DFT results

At the HSE03 level, the lithium cadmium manganese oxide Li₂CdMn₃O₈ (R3̄m) shows a largest atomic spin magnetic moment of 2.705 μ_B.
At the HSE06@PBE level, ordered Ge₂.₅Si₀.₅N₄ (R3̄m) (+1% biaxial strain in the (0001) plane) shows a calculated E_g of 3.4 eV.